Computed values

chalcopyrite-type zinc tin diphosphide (uniaxially strained by +0.8% along [001]) was studied in HSE06, where its volume equals 22.9 Å³/atom. RhCaAs (P-6m2, no. 187) was studied in PBEsol+DMFT, where its largest lasting moment of a d shell in the paramagnet equals 0.093 μB, its largest instantaneous moment of a d shell equals 1.124 μB and its mass enhancement of the quasiparticles equals 1.103.